Calculated properties

Mn₃Ta₂Ge (space group R3̄m), Hf_Ta, 1 of 8 replaced / PET-OMat-S (machine-learned potential) / ΔE_sub: -0.17 eV
Pt₃Mo₇W₂ (space group Pm), Pt_Mo× (site 1 of 4), 24-atom cell, chemical potentials of the pure elements / GGA-PBEsol / formation energy: -0.78 eV